DFT results

Q: What does vdW-DF-cx give for Ba2SrI6 (P-62m, hexagonal) (-1.6% uniaxial strain along [11-20])?
A: The E_strain is 1.054 meV atom⁻¹ and the stress along the uniaxial loading direction (positive for tension) is -0.545 GPa.

Task: estimate the HSE result for RuAsP (P2/m).
Answer: calculated smallest valence-to-conduction band gap at the same k-point 1.576 eV